Calculated properties

crystal  system  method  remark  energy relative to the wurtzite phase [meV per formula unit]
B-substituted GaN in the rocksalt structure (B cation-site fraction 4.17%)  stress-free, one quasi-random Ga46B2N48 cell  HSE06 on r²SCAN+rVV10 geometries  the same calculation in r2SCAN+rVV10 missed its lab check  937.9
In-substituted AlN in the rocksalt structure (In cation-site fraction 16.7%)  stress-free, one quasi-random Al40In8N48 cell  r²SCAN  the same calculation in r2SCAN+rVV10 missed its lab check  495.8
NaCl-type GaN with 8.33% Mg and 8.33% Si substitution on the cation sublattice  stress-free, one quasi-random Ga40Mg4Si4N48 cell  r²SCAN  the same calculation in r2SCAN+rVV10 missed its lab check  817.1
layered hexagonal AlN alloyed with Zn and Hf (25% and 25% of the cation sublattice, respectively), flat layers imposed  stress-free, one quasi-random Al24Zn12Hf12N48 cell  DFT-LDA  not checked against measurements  88.4
zinc blende Al0.75Sc0.25N with Mg on 6.25% of the cation sites and compensating vacancies on 2.08% of the N sites  stress-free, one quasi-random Al33Sc12Mg3N47 cell  DFT-LDA  not checked against measurements  116.9
layered hexagonal polymorph of GaN (kept unbuckled) with zinc on 18.8% of the metal sites and 6.25% of the nitrogen sites vacant for charge balance  stress-free, one quasi-random Ga39Zn9N45 cell  r²SCAN+rVV10  not checked against measurements  351.6
layered hexagonal phase of Al₀.₈₃Sc₀.₁₇N with a lutetium cation fraction of 2.08%, constrained to stay flat  stress-free, one quasi-random Al39Sc8LuN48 cell  r²SCAN+rVV10  not checked against measurements  142.2
layered hexagonal phase of AlN with an indium cation fraction of 41.7%, constrained to stay flat  stress-free, one quasi-random Al28In20N48 cell  r²SCAN  not checked against measurements  356.1